KCa2Ta3O10 (space group P21/m) | r2SCAN, with faces that a learned potential relaxed and DFT didn't | E_form of a 5 nm particle from MLFF-relaxed slabs not re-relaxed in DFT -3.078 eV/atom
Zr3Se2 (space group I4/mmm) | r2SCAN+rVV10 | net spin moment 0.00 μ_B/atom
Mg3Ti2O7 (space group P-1) | DFT (r2SCAN) | crystallographic density D_x 3.48 g/cm3 | energy relative to competing phases 65 meV atom⁻¹ | atomization energy per atom 6.00 eV/atom
Ni12Zn9Sn2Ge (space group Pmm2) | DFT (r2SCAN) | crystallographic density D_x 9.05 g/cm3 | energy relative to competing phases 38 meV atom⁻¹ | atomization energy per atom 3.52 eV/atom | total density of states (TDOS) at E_F 0.47 per eV per atom
Co6O7 (space group C2/m) | r2SCAN+U+rVV10 | crystallographic density D_x 5.83 g/cm3 | energy relative to competing phases 138 meV atom⁻¹
ScAg3Hg2 (space group C2/m) | DFT (r2SCAN) | formation energy -0.15 eV/atom
SrCaTi2O6 (space group Pmn21) | hybrid DFT (HSE06) | net spin moment 0.00 μ_B/atom
CuMg31Ti7NbN32 (space group P1) | G0W0@r2SCAN | onset of fast impact ionization (II) by conduction electrons in one-shot GW 6.4 eV | G0W0 electron lifetime at 15 eV above the CBM 0.67 fs | computed E_g (G0W0, as used in the ionization rates) 1.39 eV